Calculations on the (2 0 1) surface plane of orthorhombic Cu3MoAsSe3 in Pma2 with r²SCAN (remark: may be polar) yield a surface energy per unit area of 0.67 J m-2.